Ta at the Σ11 (332)[1-10] symmetric tilt grain boundary in bcc Mo, substituting for Mo, 4.3 solute atoms per nm² / PBEsol + Landauer transport (remark: the same calculation in r2SCAN missed its lab check on pure metals' clean boundaries; may not be converged) / ΔRA relative to the clean boundary -0.035 fΩ m² / specific resistance 0.850 fΩ m² / mean probability of electron backscattering at the interface 51.4 % / Landauer–Büttiker conductance per unit area 0.6050 ×10¹⁵ S/m²